Computed values

According to ωB97X-D3(BJ), gaseous InEt2 (name: diethylindium) has an In Hirshfeld charge of 0.35 e, a Hirshfeld charge per ethyl ligand of -0.17 e, a Hirshfeld atomic spin population of indium of 0.69 and a Hirshfeld spin population on each ethyl ligand of 0.15.
According to scalar-relativistic r²SCAN, a two-atom system of uncharged Co and Hg in free space (energy: CM frame, scattering: classical, potential: repulsive part, state: lowest found) (remark: not checked against measurements) has a momentum-transfer cross section at 100 eV of 4.62 Å², a momentum-transfer cross section at 300 eV of 2.90 Å², a momentum-transfer cross section at 1000 eV of 1.63 Å² and a momentum-transfer cross section at 3000 eV of 0.913 Å².
According to r2SCAN, V3PN [Cmcm] (remark: not checked against measurements) has a squared Drude plasma frequency (ħω_p)² along a of 15.6 eV², a bb component of the squared intraband plasma frequency, (ħω_p,bb)² of 8.62 eV² and a squared Drude plasma frequency (ħω_p)² along c of 15.6 eV².
At the B2GP-PLYP-D3(BJ)//ωB97X-D3(BJ) level, the loss of O⁻ from PtOBr on gas-phase electron attachment to leave neutral PtBr (remark: not checked against measurements; a ground state's spin is unsure) shows a thermochemical reaction threshold ΔE(0 K) of 2.45 eV.
According to scalar-relativistic CCSD(T), a two-atom system of uncharged Cd and Sb in free space (energy: CM frame, scattering: classical, potential: repulsive part, state: lowest found) (remark: not checked against measurements) has a momentum-transfer cross section at 100 eV of 5.44 Å² and a momentum-transfer cross section at 300 eV of 3.59 Å².
According to LAK on r²SCAN geometries, an O atom (bonded to 1 Ga and 3 Zn; 3.80 Å from the defect) at an O vacancy holding two H (charge 0; as two H on metals; the missing O was bonded to 1 In, 1 Ga and 1 Zn; nearest metals Zn at 2.6 Å, In at 2.6 Å, Ga at 2.7 Å, Zn at 2.9 Å and Zn at 3.2 Å) in low-density non-crystalline InGaZnO4 (mass density 5.53 g/cm³) (remark: such values missed their lab check; a learned potential made the glass) has an oxygen-17 quadrupolar coupling C_Q of 2.31 MHz.
According to transition-state theory on ωB97M(2)//PBE0-D3(BJ), the gas-phase reaction WOBr4 + SiH4 → W(O)HBr3 + SiH3Br (remark: not checked against measurements) has a log10 of the reaction frequency per molecule (s⁻¹) in 100 Pa of co-reactant at 200 °C of -5.4, a log10 of the reaction frequency per molecule (s⁻¹) in 100 Pa of co-reactant at 300 °C of -4.0 and a log10 of the reaction frequency per molecule (s⁻¹) in 100 Pa of co-reactant at 400 °C of -3.0.
At the HSE06-D3//r²SCAN+rVV10 level, HCOOH on freestanding 1L-WSe2 (non-dissociative adsorption, θ = 0.66 nm⁻²) (remark: not checked against measurements) shows a ΔE_ads (negative means binding) of -0.30 eV.
At the transition-state theory on HSE06-D3(BJ)//r²SCAN+rVV10 level, pyridine adsorbed on SiOCH, modeled as methylated amorphous SiO2 with 2.8 Si-CH3 and 1.4 OH per nm² (cell footprint 1.45 nm², gas pressure set to 10 Pa) (remark: not checked against measurements; one patch of a glass that a learned potential made; the slab may have a lower form) shows a log10 of the fractional coverage of physisorbed or chemisorbed intact molecules in equilibrium with the gas at 250 °C, not counting reactions of -4.2.
At the r2SCAN level, the point defect Fe_Ga in GaAs shows a no. of unpaired electrons for defect charge 0 of 5, a no. of unpaired electrons for defect charge -1 of 4, a local magnetic moment on the Fe atom in charge state 0, within its PAW sphere of 3.58 μB and a local magnetic moment on the Fe atom in charge state -1, within its PAW sphere of 3.26 μB.
According to r2SCAN, vacancy-assisted Ti migration in TaN [P-6m2] (on the Ta sublattice, in a pair with one Ta vacancy) has a Bader charge of Ti in the lowest-energy configuration of 1.62 e, a magnetic moment of the titanium atom in the minimum-energy configuration of 0.08 μB, a defect-induced volume change upon relaxation, lowest-energy state of -5.9 Å3, a nearest titanium-nitrogen separation in the lowest-energy state of 2.19 Å and a nearest titanium-tantalum separation in the lowest-energy state of 2.81 Å.
According to r²SCAN+rVV10, the removal of one surface atom as AlCl(g) on Al(100) + 6.3 Cl/nm² (adsorbed on the bare surface) (cell area 1.27 nm²) (remark: not checked against measurements; a rebuilt layer, which a real surface needn't reach; an upper bound) has a removal energy of the most easily removed site found, with surface species providing any ligands of 2.28 eV.
According to RPBE//rev-vdW-DF2, CH2CC adsorbed on Al-terminated RuAl(100) precovered with 1.9 tmm per nm² (1.07 nm² cell, tmm: trimethylenemethane) (remark: the same calculation in rev-vdW-DF2 missed its lab check on clean surfaces) has a formation energy relative to CH4(g) and H2(g) of 5.10 eV and an E_ads − E_ads(clean surface), positive if weaker of 0.07 eV.
At the ωB97M-V//PBE0-D3(BJ) level, the gas-phase reaction Zr(OMe)3(OEt) → Zr(OH)(OMe)3 + C2H4 (remark: not checked against measurements) shows an enthalpy change of the reaction at 298 K of 60.8 kJ mol⁻¹, a Gibbs free energy of reaction at 298 K and 1 bar of 10 kJ mol⁻¹, a Gibbs free energy of reaction at 500 K and 1 bar of -26 kJ mol⁻¹ and a Gibbs free energy of reaction at 700 K and 1 bar of -62 kJ mol⁻¹.
According to rev-vdW-DF2, AlH(N(CH3)3)* → AlH* + N(CH3)3* on the W(110) surface has a transition-state Al–N bond length for the bond being broken of 3.18 Å, a magnitude of the imaginary vibrational wavenumber at the saddle point, slab kept rigid of 69 cm⁻¹, a net charge on the adsorbate at the saddle point (Bader partitioning) of 0.30 e and a zero-point energy correction to the forward activation energy of -0.10 eV.
At the r²SCAN+rVV10 level, the band of the bend of GeH bonded to two Si (mixed with the bend of H bonded to Ge and Si; the higher in wavenumber of 2 such; one mode per cell) at the reacting site after the step Cl* + H* → HCl(g) (with both atoms from the first of two neighbouring top atoms that aren't dimerised (SiH-Cl and GeH-H); each site atom also has an outer H) on (2×1) Si(001) with H termination everywhere else (simulation cell of 2.4 nm²) (remark: not checked against measurements; this method's intensities are noisy on Si and Ge, and weak ones by twofold or more; the product may have lower forms) shows an IR intensity per cell with the field normal to the surface of 0.1 km/mol.
At the r2SCAN level, dissolved Ru in Ta [P42/mnm] (remark: this method missed its lab check) shows an equilibrium Ea for interstitial diffusion, from the ground-state site of 4.44 eV.
At the optB88-vdW//r²SCAN+rVV10 level, the reaction [C4H10O3P]H* + HfCl4 → [C4H10O3P]HfCl3* + HCl at a full inhibitor layer of butylphosphonic acid (bound by BuPO3H2 → PC4H10O3* + ½ H2; 5.7 per nm²), less one molecule per cell, on bare Ru(0001) (1.57 nm² cell) (remark: not checked against measurements; the reference layer relaxed to a lower form) shows a ΔE_rxn (separated reactants → adsorbed products) of -1.86 eV and a reaction energy including product desorption, relative to the separated reactants of -1.43 eV.
According to PBEsol, a kink in the B step (close-packed, with a triangular microfacet) on the (111) surface of Ir [Fm-3m] (unreconstructed, from the vicinal (9 11 5) surface with kinks 6.8 Å apart and terraces 7.8 Å wide, for the Ir atom with 10 neighbours within 3.25 Å) has an outward relaxation perpendicular to the vicinal surface relative to the bulk-terminated position of 0.03 Å, an average bond length change relative to bulk of 0.0 % and a centre of gravity of the occupied d states referenced to the Fermi energy of -3.30 eV.
At the HSE06 level, a Si dangling bond (backed by two Si and one O) near the interface of HfO2/SiO2 on Si(001) (model 2) (0.6 Å into the Si from interface 1, the upper (001) face of Si against SiO2) (remark: one site in one model; this method failed its lab check) shows a vertical trap level ET − EV(Si) for charge 0 → -1 of 1.52 eV, a Franck-Condon shift in the final state of the 0 → -1 charge transition of 0.43 eV, a vertical trap level ET − EV(Si) for charge -1 → 0 of 0.53 eV, a Franck-Condon shift in the final state of the -1 → 0 charge transition of 0.56 eV and a ΔQ (0/-1) of 4.8 amu^½ Å.
At the ωB97M-V/SMD//B3LYP-D4 level, the second intermediate in the aqueous cleavage of the Si-O bond of Si(OH)2F-OSi(OH)3 (a cluster model of SiO2) by water (3 further explicit waters, in pure water, associative path; at this point: adduct) shows a Wiberg bond index (WBI) for the Si-O bond to the departing group of 0.56, an IAO-derived charge of the silicon center of 1.92 e and an IAO atomic charge on the departing O atom of -1.04 e.
According to LC-ωPBE-D3(BJ)/SMD//B3LYP-D4, the aqueous cleavage of the Si-O bond of Si(OSiH3)F2-OSiH3 (a cluster model of SiO2) by HF (1 further explicit water, etchant at 1 mol/L, associative path) (remark: this method missed its lab check; the change with temperature is unreliable) has a log10 of the per-bond transition state theory rate in s⁻¹ at 80 °C in 1 M etchant of 3.6.
According to r²SCAN + SOC, β1-Cu3Al [Fm-3m] (remark: not checked against measurements; the lattice has imaginary phonons at 295 K in one or more functionals) has a ballistic conductance per unit area across the (001) plane of 1.03 ×10¹⁵ S/m², a ballistic conductance per unit area across the (110) plane of 1.02 ×10¹⁵ S/m², a ballistic conductance per unit area across the (111) plane of 1.08 ×10¹⁵ S/m² and a mean ballistic G/A, averaged over all planes of 1.05 ×10¹⁵ S/m².
At the HSE06 on r²SCAN geometries level, an O atom (bonded to 4 In; 3.06 Å from the defect) at interstitial H (charge +1; as a hydroxyl; nearest metals In at 2.5 Å, In at 2.6 Å, In at 2.7 Å, In at 2.8 Å and In at 3.0 Å) in amorphous-phase In2O3 (remark: such values missed their lab check; a learned potential made the glass) shows an oxygen-17 quadrupolar coupling C_Q of 4.12 MHz.
At the ωB97M-V//ωB97X-D3(BJ) level, the gas-phase dissociative ionization e⁻ + Ta(iPr)Cl4 → Ta(iPr)Cl3 + Cl⁺ + 2 e⁻ (remark: not checked against measurements) shows a thermochemical reaction threshold ΔE(0 K) of 16.75 eV.
According to r²SCAN+rVV10, the reaction Cl* + H* → HCl(g) (recombinative desorption) at neighbouring atoms of two dimers in one row (Si-Cl and Si-H) on otherwise clean Si(001)-2x1, the first atom's dimer partner being one Sb atom (surface supercell of 2.36 nm²) (remark: not checked against measurements) has an energy of reaction to the separated products of 3.00 eV, a reaction energy, final state = products on the surface before desorption of 2.73 eV and a desorption energy of the volatile product of 0.27 eV.
According to RPBE//r²SCAN+rVV10, the reaction GeH3(g) + H* → GeH4(g) (abstraction by a radical) at a surface Ge atom on (111) face of germanium capped with hydrogen atoms (surface supercell of 1.25 nm²) (remark: r2SCAN+rVV10 missed its lab check on barriers) has an activation barrier relative to the adsorbed state of 0.13 eV, an apparent activation energy (TS relative to the separated reactants) of 0.24 eV, a backward barrier from the adsorbed products of 0.81 eV and an overall reaction barrier, maximum energy rise from any state to a subsequent state, including product desorption of 0.24 eV.
At the PBE0-D3(BJ)//ωB97X-D3(BJ) level, electron-induced ion-pair dissociation of gaseous MoCl5(SH) into Cl⁻ and a weakly bound MoCl4(SH)⁺ complex (remark: not checked against measurements) shows a thermochemical reaction threshold ΔE(0 K) of 5.87 eV.
At the r2SCAN level, wurtzite Al0.75Sc0.25N:O with 6.25% anion-site substitution and 2.08% of cation sites vacant for charge compensation (0 GPa, Al35Sc12N45O3 quasirandom supercell, single configuration, one polar domain) (remark: not checked against measurements) shows an elastic tensor component C11 of 316 GPa, an elastic tensor component C12 of 142 GPa, an elastic tensor component C13 of 118 GPa, an elastic tensor component C33 of 253 GPa and an elastic tensor component C44 of 101 GPa.
At the PBE0-D3(BJ)//ωB97X-D3(BJ) level, the loss of H⁻ from Ni(O)H on gas-phase electron attachment to leave neutral NiO (remark: not checked against measurements; a ground state's spin is unsure) shows a thermochemical reaction threshold ΔE(0 K) of 1.51 eV.
At the ωB97M-V//ωB97X-D3(BJ) level, the reaction of Al(CH3)3 with SiHCl3 to form Al(SiCl3)(CH3)2 and CH4 in the gas phase (remark: not checked against measurements) shows a ΔH‡(298 K) relative to separated reactants on the singlet surface of 120.6 kJ mol⁻¹.
According to rev-vdW-DF2, adsorbed Ti(C2H4)Br3 on Al-terminated Al3Ti(110) (remark: this method missed its lab check) has a formation energy relative to Ti(s), HBr(g), CH4(g) and H2(g) of -4.01 eV.